DFT results

Within GGA-PBEsol, NiPd2In3 in P-3m1 is found to have a minimum optical phonon frequency ω_min at the Γ point (imaginary modes negative) of 59.35 cm-1. orthorhombic WLuN₃ in Ama2 was studied in PET-OMAD-S (machine-learned potential), where its bulk modulus B0 equals 112 GPa.